Ca3SiO(100)/cubic C(111) | r2SCAN+rVV10 | shortest distance across: 1.96 Å
La2GeI2(0001)/Si(111) | r2SCAN+rVV10 | shortest distance across: 3.45 Å
Hf3AlN(001)/SrGa4O7(110) | r2SCAN+rVV10 | shortest distance across: 1.84 Å | interface dipole: 0.987 eV
WN(10-10)/AlO2H(100) | r2SCAN+rVV10 | shortest distance across: 2.12 Å | interface dipole: 1.92 eV